Computed values

Ge2Si [P3m1], +1.5% uniaxial strain along [11-20], other dimensions held by PBEsol → mean nearest-neighbor separation 2.418 angstrom, smallest first-neighbour distance of silicon 2.404 angstrom, maximum distance from Si to its first-shell neighbors 2.437 angstrom
CaCoSi2O6 [C2/c], +2% uniaxial strain along [010], other dimensions held by PBEsol → mean nearest-neighbor separation 1.739 angstrom, smallest first-neighbour distance of calcium 2.322 angstrom, maximum distance from Ca to its first-shell neighbors 2.701 angstrom
GeO₆SnZn₂ [R3], biaxially strained by +2.25% in the (0001) plane, cell otherwise fixed by r2SCAN → mean nearest-neighbor separation 1.972 angstrom, smallest first-neighbour distance of tin 2.069 angstrom, maximum distance from Sn to its first-shell neighbors 2.118 angstrom
AlLa₂NiO₆ [P4/mmm], biaxially strained by +1% in the (001) plane, cell otherwise fixed by PBEsol → mean nearest-neighbor separation 2.048 angstrom, smallest first-neighbour distance of oxygen 1.869 angstrom, maximum distance from O to its first-shell neighbors 1.917 angstrom
Hf2ZrNiSi4 [Pm], +2% uniaxial strain along [010], other dimensions held by r2SCAN → mean nearest-neighbor separation 2.494 angstrom, smallest first-neighbour distance of silicon 2.293 angstrom, maximum distance from Si to its first-shell neighbors 3.080 angstrom
Mo₄SSe₃Te₄ [Pm], [010] axis strained by -2.4%, remaining dimensions unchanged by r2SCAN+rVV10 → mean nearest-neighbor separation 2.559 angstrom, smallest first-neighbour distance of selenium 2.529 angstrom, maximum distance from Se to its first-shell neighbors 2.564 angstrom
BaBiNaO₆Ti [F4̄3m], with the lattice vectors of NaBaZrBiO₆ by r2SCAN → mean nearest-neighbor separation 2.214 angstrom, average distance from the Ti site to its 6 nearest neighbors 2.015 angstrom
Cu2FeSnS4 [Fmm2], +2.25% shear strain between [010] and [100] by PBEsol → mean nearest-neighbor separation 2.276 angstrom, smallest first-neighbour distance of tin 2.485 angstrom, maximum distance from Sn to its first-shell neighbors 2.486 angstrom
MoS₂, nanosheet by LDA → mean nearest-neighbor separation 2.401 angstrom, distance between the outermost atomic planes 3.219 angstrom, a 3.087 angstrom, average distance from the Mo site to its 6 nearest neighbors 2.401 angstrom
CoO₂Pt delafossite, biaxially strained by -2.25% in the (0001) plane, cell otherwise fixed by PBE → mean nearest-neighbor separation 1.916 angstrom, smallest first-neighbour distance of cobalt 1.889 angstrom, maximum distance from Co to its first-shell neighbors 1.889 angstrom
Ga2Al2B3As7 [I-4m2], +2.4% uniaxial strain along [100], other dimensions held by PBEsol → mean nearest-neighbor separation 2.263 angstrom, smallest first-neighbour distance of gallium 2.404 angstrom, maximum distance from Ga to its first-shell neighbors 2.418 angstrom
Hf₂N₅TiZr₂ [R3̄m], biaxially strained by +1% in the (0001) plane, cell otherwise fixed by PBEsol → mean nearest-neighbor separation 2.234 angstrom, smallest first-neighbour distance of nitrogen 2.199 angstrom, maximum distance from N to its first-shell neighbors 2.309 angstrom
CHf₂NTi₄ [P3̄m1], with the lattice vectors of Ti₄V₂CN by r2SCAN → mean nearest-neighbor separation 2.257 angstrom, average distance from the Hf site to its 12 nearest neighbors 2.912 angstrom
SnSiO4 [P-3m1], on the lattice of GeSiO4 by PBEsol → mean nearest-neighbor separation 1.649 angstrom, average distance from the Sn site to its 4 nearest neighbors 1.785 angstrom
wurtzite-stannite Cu₂GeMnS₄, under +3% shear between [001] and [100] by PBE → mean nearest-neighbor separation 2.297 angstrom, smallest first-neighbour distance of copper 2.299 angstrom, maximum distance from Cu to its first-shell neighbors 2.331 angstrom
Al₄CuRu [I422], [110] axis strained by +1%, remaining dimensions unchanged by PBE → mean nearest-neighbor separation 2.576 angstrom, smallest first-neighbour distance of copper 2.572 angstrom, maximum distance from Cu to its first-shell neighbors 2.586 angstrom